First-principles data

At the PET-OMat-S (machine-learned potential) level, La2NiAlO6 (space group R-3) shows a lowest ω_opt(Γ) (< 0 if imaginary) of 78.09 cm-1.
According to r²SCAN, Hf3TiN4 (space group Pm-3m) (+1% biaxial strain in the (111) plane) has an atomic volume of 11.2 Å³ per atom.
At the optB86b-vdW level, Pb2NbRuO6 (space group P4/mmm) shows a density of electronic states g(E) within roughly 0.2 eV on either side of the Fermi level of 0.302 states/eV per atom, a spin polarization near EF of -42.58 % and a highest spin moment of any atom of 0.822 μ_B.
According to GGA-PBEsol, orthorhombic Sn2Si3 (space group Imm2) has a density of 4.231 g/cm3, a mean nearest-neighbor separation of 2.454 Å, a cell parameter a of 4.120 Å, a b-axis lattice constant of 20.77 Å, a lattice parameter c of 5.899 Å and an average distance from the Sn site to its 4 nearest neighbors of 2.629 Å.
According to PET-OMat-S (machine-learned potential), monoclinic Sc2AlGaO6 (space group Cm) (biaxially strained by -2.4% in the (010) plane) has an atomic volume of 10.9 Å³ per atom.
At the PW91 level, diamond cubic silicon shows a theoretical direct gap Eg,dir of 2.582 eV. Measurements on it find a smallest direct gap of 3.4 eV (298 K, at Γ).
At the GGA-PBE level, hexagonal Pd6Ge2Si (space group P-6) shows a density of 9.866 g/cm3 and a mean nearest-neighbor separation of 2.504 Å.
According to HSE06@PBE, orthorhombic ZrGeSi2O8 (space group Imm2) has a theoretical energy band gap of 4.65 eV.
According to PET-OMAD-S+D3(BJ) (machine-learned potential), trigonal Al4Se3S (space group P3m1) (biaxially strained by -1.5% in the (0001) plane) has a lowest ω_opt(Γ) (< 0 if imaginary) of 30.11 cm-1.
According to r²SCAN, monoclinic PbHf2SiO8 (space group Pm) (fixed TiHf2SiO8 cell) has a theoretical direct gap Eg,dir of 2.893 eV.
According to GGA-PBE, tetragonal HfWO4 (space group P4/mmm) has a ΔHf of -2.40 eV atom⁻¹.
According to GGA-PBEsol, In (space group Fm-3m) has a bulk modulus K of 45 GPa. Experimentally, In (I4/mmm) has a bulk modulus of 42 GPa.
According to PET-MAD-S 1.6+D3(BJ) (machine-learned potential), SnSi4C5 (space group R3m) has a bulk modulus K of 199 GPa.
At the GGA-PBEsol level, cubic strontium titanate (pressurized to 3 GPa) shows a theoretical direct gap Eg,dir of 2.244 eV. Experiment gives SrTiO3 (cubic perovskite, Pm-3m) at ambient pressure a smallest direct gap of 3.75 eV.
At the optB88-vdW level, orthorhombic InAuO (space group Pma2) shows an atomic volume of 20.7 Å³ per atom.
According to rVV10, monoclinic WCr3O12 (space group Pm) has a minimum distance from W to its nearest neighbors of 1.718 Å and a distance from W to its farthest first-shell neighbor of 1.911 Å.